Computed values

A Zn atom (bonded to 3 O; to 4 O without the defect; 2.26 Å from the defect) at an O vacancy (charge +2; the missing O was bonded to 4 Zn; nearest metals Zn at 2.3 Å, Zn at 2.4 Å, Zn at 2.4 Å, Zn at 3.3 Å and Zn at 3.4 Å) in amorphous-phase InGaZnO4 was studied in r²SCAN (remark: such values missed their lab check; a learned potential made the glass), where its ⁶⁷Zn quadrupole coupling constant (C_Q) equals 46.7 MHz and its EFG tensor asymmetry equals 0.46.
Within LAK on r2SCAN geometries, a Zn atom (bonded to 5 O; 2.83 Å from the defect) at an O vacancy holding two H (charge +2; as one H on metal and a hydroxyl; the missing O was bonded to 1 Ga and 3 Zn; nearest metals Ga at 1.7 Å, Zn at 2.1 Å, Zn at 2.1 Å, Zn at 2.3 Å and Zn at 3.4 Å) in a-GaZnO (Ga:Zn = 1:5) (remark: such values missed their lab check; a learned potential made the glass) is found to have a ⁶⁷Zn quadrupole coupling constant (C_Q) of -20.2 MHz.